In4NPAs2 (R3m) was studied in HSE06, where its bulk modulus equals 70 GPa.
Co2GaY3 (P4/mmm, no. 123) was studied in PBEsol, where its bulk modulus equals 83 GPa.
AgMo (P2_1/m, no. 11) was studied in EAM (force field) (remark: doubtful), where its bulk modulus equals 125 GPa.
Within PET-MAD-S 1.6 (machine-learned potential), C6Ge5Si3 (Cm, no. 8) is found to have a bulk modulus of 154 GPa.
Within PET-OMAD-S (machine-learned potential), B6MoSc2 (P6/mmm, no. 191) is found to have a bulk modulus of 212 GPa.
C3TaTiW (P-6, no. 174) was studied in rev-vdW-DF2, where its bulk modulus equals 287 GPa.
Ir7In (Fm-3m) was studied in PET-OMat-S (machine-learned potential), where its bulk modulus equals 290 GPa.
Within SevenNet-l3i5 (machine-learned potential), Mg6O3SSe2 (P1, no. 1) is found to have a bulk modulus of 63 GPa.
Mg2SnSiO6 (C2/m) was studied in PBEsol, where its bulk modulus equals 169 GPa.
Ag5F8In (C2/m, no. 12) was studied in PBEsol, where its bulk modulus equals 42 GPa.
AlCuNiTi (P-6m2, no. 187) was studied in PBEsol, where its bulk modulus equals 157 GPa.
BiMg2O6Sb (R-3, no. 148) was studied in SevenNet-0 (machine-learned potential), where its bulk modulus equals 118 GPa.
Within PBEsol, BiLa2PbZr2 (Imma, no. 74) is found to have a bulk modulus of 68 GPa.
Within HSE06, CoFeRhSi (F-43m, no. 216) (remark: doubtful: the cell is unstable against strain in DFT) is found to have a bulk modulus of 212 GPa.
Within HSE06, AgPtSb (F-43m) is found to have a bulk modulus of 114 GPa.
Within PET-MAD-S 1.6+D3(BJ) (machine-learned potential), TeAsF (P3m1) (remark: doubtful: it relaxed to a cell whose proportions differ from the given one's by over 8%) is found to have a bulk modulus of 46 GPa.
Within HSE06, RhCu2In (P4/mmm) is found to have a bulk modulus of 145 GPa.
Within HSE06, CuCdAs (P63mc) is found to have a bulk modulus of 64 GPa.
Within HSE06, AuBr3IKRb (Pm, no. 6) is found to have a bulk modulus of 10 GPa.
Within PET-OMAD-S+D3(BJ) (machine-learned potential), K4Sb2Zn (R-3m, no. 166) is found to have a bulk modulus of 16 GPa.
MoS3SeV (P3m1, no. 156) was studied in rVV10, where its bulk modulus equals 53 GPa.
Within PBEsol, AsGaIn3PSb2 (Cm, no. 8) is found to have a bulk modulus of 53 GPa.
Hf3ZrC4 (Pmmm) was studied in r2SCAN, where its bulk modulus equals 247 GPa.
Al5N2P3 (Imm2, no. 44) was studied in PET-OMat-S (machine-learned potential), where its bulk modulus equals 109 GPa.